{"formula": "low-density amorphous InGaZnO4 (5.24 g/cm³)", "case": "Zn atom (bonded to 4 O; 2.67 Å from the defect) at an O vacancy (charge +2; the missing O was bonded to 1 In, 1 Ga and 1 Zn; nearest metals In at 2.5 Å, Zn at 2.7 Å, Ga at 2.8 Å, Zn at 3.0 Å and In at 3.1 Å)", "xc": "r2SCAN meta-GGA", "remark": "not checked against measurements; a learned potential made the glass; without the cell's charged background, about 0.2 eV higher per unit of positive charge; with the core hole its sign may differ", "initial-state Zn 1s core-level shift (CLS) from the mean Zn binding energy in the defect-free film [eV]": 0.32, "Zn 1s binding energy shift in the initial-state approximation, relative to the same atom without the defect [eV]": 0.27}